crystal  symmetry  case  theory  remark  substitution energy [eV]
Ga5Al3Sb8  Cmm2  Si-for-Sb substitution (next to 3 Al and 1 Ga), 1 in 16  r2SCAN  -  1.1
CuCd2GaS4  Cm  Zn-for-Ga substitution, 1 in 4  r2SCAN+rVV10  doubtful: it includes the strain energy of another functional's geometry  0.1
Sr3Cd2P4  C2/m  Ge-for-P substitution (8-fold site), 1 in 16  PBEsol  -  0.9
V3Ga2C  P4132  In-for-Ga substitution, 1 in 8  r2SCAN+rVV10+SOC  -  1.4